Calculated properties

When the etch step (*O)3SiF + F(g) → (*O)2SiF2 + *O• (F• breaking the Si-O back bond, from the Si side) on SiO2(101) (α-cristobalite) with 4.9 F nm⁻² (A = 1.63 nm² per surface cell) is calculated with r2SCAN+rVV10, the Bader charge of the reacting O at the TS is -1.67 e, the Bader charge of the reacting Si at the TS is 3.38 e and the Bader charge of the reacting F at the TS is -0.34 e.